DFT results

When an O atom (bonded to 1 In and 2 Ga; 3.48 Å from the defect) at an O vacancy holding two H (charge +2; as one H on metal and a hydroxyl; the missing O was bonded to 2 In and 1 Zn; nearest metals In at 2.1 Å, In at 2.1 Å, Zn at 2.6 Å, Zn at 3.6 Å and Zn at 3.6 Å) in amorphous InGaZnO4 of low density (5.53 g/cm³) is calculated with DFT (r2SCAN) (remark: not checked against measurements; a learned potential made the glass; without the cell's charged background, about 0.2 eV higher per unit of positive charge; with the core hole its sign may differ), the O 1s XPS binding energy shift (initial-state approximation) referenced to the mean of all O sites in the defect-free film is -0.04 eV and the ΔEB(O 1s, initial state) with respect to the same site in the defect-free cell is 0.04 eV.